Task: estimate the r²SCAN result for Al on B's site next to a vacancy of N in h-BN (space group P63/mmc) (at the measured lattice, charge +1, atom: B with 2 N at 1.40 to 1.43 Å, 1.5 Å from the defect) (remark: the vacancy's electrons may be shared out unevenly).
Answer: net Bader charge on B in the ground state 1.46 e and Δq_Bader(B) relative to the pristine bulk -0.76 e